DFT results

[r2SCAN+U] Fe2PaF11 in Ibam: ΔEf = -3.15 eV atom⁻¹
[r2SCAN] tetragonal Np2Rh2In in P4/mbm, no. 127: ΔEf = -0.69 eV atom⁻¹
[r2SCAN] NiIr5Zn6 in Cmmm: ΔEf = -0.20 eV atom⁻¹
[r2SCAN] tetragonal YSc2Cu3 in P4/mmm, no. 123: ΔEf = -0.24 eV atom⁻¹
[r2SCAN] orthorhombic Ce2Si7 in Cmmm, no. 65: ΔEf = -0.30 eV atom⁻¹
[r2SCAN+rVV10] monoclinic LaCuTe2 in P2_1/c, no. 14: ΔEf = -1.19 eV atom⁻¹
[r2SCAN] cubic PdGeTe in F-43m, no. 216: ΔEf = -0.16 eV atom⁻¹
[r2SCAN] tetragonal La2Ag3AuGa4 in P-4m2, no. 115: ΔEf = -0.50 eV atom⁻¹
[r2SCAN+rVV10] NaSrSb in P-62m: ΔEf = -1.03 eV atom⁻¹
[r2SCAN] CeB4 in P4/mbm: ΔEf = -0.67 eV atom⁻¹
[r2SCAN] hexagonal ZrTi3In3 in P6_3/m, no. 176: ΔEf = -0.21 eV atom⁻¹
[r2SCAN] orthorhombic Rb5ThF9 in Cmc2_1, no. 36: ΔEf = -3.48 eV atom⁻¹
[r2SCAN] B19 Ti2NiCu in Pmm2, no. 25: ΔEf = -0.22 eV atom⁻¹
[r2SCAN] Ti3NiPt2GaAl2 in Amm2: ΔEf = -0.84 eV atom⁻¹
[r2SCAN+rVV10] monoclinic C12H8Cl2N2Pb in C2/c, no. 15: ΔEf = -0.15 eV atom⁻¹
[r2SCAN] cubic Cu9S8 in Fm-3m, no. 225: ΔEf = -0.22 eV atom⁻¹